{"formula": "adsorbed CH₄ on Si-terminated NbSi₂(101̄2)", "xc": "rev-vdW-DF2", "remark": "this method missed its lab check on binding energies", "harmonic Gibbs free energy of adsorption at 10 Pa and 200 °C [eV]": 0.67, "harmonic Gibbs free energy of adsorption at 10 Pa and 300 °C [eV]": 0.82, "harmonic Gibbs free energy of adsorption at 10 Pa and 400 °C [eV]": 0.97}
{"formula": "CH3CHCH2 adsorbed on Al-terminated γ-TiAl(110)", "xc": "optB88-vdW//rev-vdW-DF2", "remark": "the same calculation in rev-vdW-DF2 missed its lab check on binding energies", "harmonic Gibbs free energy of adsorption at 10 Pa and 200 °C [eV]": 0.70, "harmonic Gibbs free energy of adsorption at 10 Pa and 300 °C [eV]": 0.93, "harmonic Gibbs free energy of adsorption at 10 Pa and 400 °C [eV]": 1.15}
{"formula": "HCHO* on mixed Ru/Si-terminated RuSi(110) (CsCl structure)", "xc": "rev-vdW-DF2", "remark": "this method missed its lab check on binding energies", "harmonic Gibbs free energy of adsorption at 10 Pa and 200 °C [eV]": 0.34, "harmonic Gibbs free energy of adsorption at 10 Pa and 300 °C [eV]": 0.60, "harmonic Gibbs free energy of adsorption at 10 Pa and 400 °C [eV]": 0.85}
{"formula": "adsorbed SiHBr₃ on Si-terminated Mo₃Si(110)", "xc": "optB88-vdW//rev-vdW-DF2", "remark": "the same calculation in rev-vdW-DF2 missed its lab check on binding energies; some starts fell apart, so it may be short-lived", "harmonic Gibbs free energy of adsorption at 10 Pa and 200 °C [eV]": 0.63, "harmonic Gibbs free energy of adsorption at 10 Pa and 300 °C [eV]": 0.88, "harmonic Gibbs free energy of adsorption at 10 Pa and 400 °C [eV]": 1.13}